At the r²SCAN + T-matrix and Boltzmann transport level, Pb on Ga's site in ZnInGaO4 (R3m) (ordered model, charge +1, no free-carrier scattering, 1e20 defects/cm³, averaged over directions) (remark: this method missed its lab check on dopants that give free carriers; the defect's scattering is probably a little low; the real, disordered material conducts heat much less well) shows a lattice thermal conductivity at 300 K with defect scattering from force-constant changes only of 21.9 W/m·K.
At the rev-vdW-DF2 level, Zn in place of one Ru atom 2.3 Å below the Ru(10-11) surface (remark: this method missed its lab check on pure metals) shows a Zn_Ru defect formation energy with chemical potentials from solid Zn and solid Ru of 0.71 eV and a segregation energy relative to the equivalent site 4.4 Å below the surface (negative if this site is favored) of 0.20 eV.
At the r²SCAN on HSE06 geometries level, a Ta_Hf-N_O pair in monoclinic hafnia (charge +1, spin 1/2, on the O site with 3 Hf at a mean 2.08 Å, about C1 symmetry, nucleus: Hf with 6 O at 2.03 to 2.24 Å and 1 N at 2.22 Å, 2.22 Å from the atom with the most spin) (remark: this charge is never the stable one) shows a Voronoi spin population of the atom of -0.008 electrons.
According to harmonic transition-state theory on rev-vdW-DF2, the reaction Cu(CF3C(O)CC(CF3)O)(hfac)* → Cu(hfac)* + CF3C(O)CC(CF3)O* on Al/Cu-terminated η2-CuAl(001) (axes b < c < a) (hfac: hexafluoroacetylacetonate) (remark: this method missed its lab check on barriers; only an estimate, as no saddle converged) has a log10 of the forward rate coefficient in s⁻¹ at 200 °C of 6.0, a log10 of the forward rate coefficient in s⁻¹ at 300 °C of 7.2, a log10 of the forward rate coefficient in s⁻¹ at 400 °C of 8.0 and a lg(k_rev/s⁻¹) at 300 °C, site-normalised, unit coverages of 1.4.
According to DFT (r2SCAN), a Ga atom (bonded to 4 O; 3.74 Å from the defect) at interstitial H (charge +1; as a hydroxyl; nearest metals Zn at 2.4 Å, Zn at 2.4 Å, Zn at 2.6 Å, Ga at 2.8 Å and Zn at 2.8 Å) in amorphous In-Ga-Zn-O (In:Ga:Zn = 1:3:6) (remark: not checked against measurements; a learned potential made the glass; includes a lasting rearrangement of the glass; without the cell's charged background, about 0.2 eV higher per unit of positive charge; with the core hole its sign may differ) has an initial-state gallium 1s core-electron binding energy minus its mean value in the film without defects of -0.24 eV and an initial-state Ga 1s core-level binding energy shift relative to the same atom in the defect-free structure of -0.32 eV.
According to transition-state theory on rev-vdW-DF2//r²SCAN+rVV10, the reaction O-H* + Si2Cl6 → O-Si(SiCl3)Cl2* + HCl (first ligand exchange; SiCl3 = trichlorosilyl) on chlorinated α-Al2O3(0001), with 5.1 terminal Cl and 5.1 bridging OH per nm² (1.37 nm² cell) (remark: r2SCAN+rVV10 missed its lab check on barriers) has a log10 of the gas-surface reaction rate per available site (s⁻¹) at a reactant partial pressure of 1 Torr and 100 °C of -34.6, a log10 of the gas-surface reaction rate per available site (s⁻¹) at a reactant partial pressure of 1 Torr and 200 °C of -27.4, a log10 of the gas-surface reaction rate per available site (s⁻¹) at a reactant partial pressure of 1 Torr and 300 °C of -22.7, a log10 of the gas-surface reaction rate per available site (s⁻¹) at a reactant partial pressure of 1 Torr and 400 °C of -19.4, a log10 surface reaction rate constant (s⁻¹, from the adsorbed state, 100 °C) of -25.3 and a log10 surface reaction rate constant (s⁻¹, from the adsorbed state, 200 °C) of -17.5.
At the DFT (LDA) level, a PtSSe (S-Pt-Se from the bottom) on ZrS2 bilayer sliding from AbC AbC to AbC BcA stacking (site letters run upward, cations lowercase and anions uppercase, layers constrained to equal in-plane lattice constants) (remark: not checked against measurements) shows a max. interlayer shear stress τ_max leaving AbC AbC stacking order of 971 MPa.
At the transition-state theory on HSE06-D3(BJ)//r²SCAN+rVV10 level, the reaction N-AlMe2* + NH2 → N-AlMe(NH2)* + Me (ligand's substitution by a radical; following N-H* + AlMe3 → N-AlMe2* + CH4; the grafted Al is bonded to one N and one NH2 of the surface) on AlN(10-10) with Al-NH2 and N-H surface groups, one on each top Al and N atom (0.93 nm² supercell) (remark: not checked against measurements) shows a log10 of the rate in s⁻¹ per unoccupied site for gas-phase reactant at 1 Torr crossing the barrier at 100 °C of -8.4, a log10 of the rate in s⁻¹ per unoccupied site for gas-phase reactant at 1 Torr crossing the barrier at 200 °C of -6.0, a log10 of the rate in s⁻¹ per unoccupied site for gas-phase reactant at 1 Torr crossing the barrier at 300 °C of -4.5, a log10 of the rate in s⁻¹ per unoccupied site for gas-phase reactant at 1 Torr crossing the barrier at 400 °C of -3.4, a log10 k_ads→TS (k in s⁻¹) at 100 °C of -2.3 and a log10 k_ads→TS (k in s⁻¹) at 200 °C of 0.7.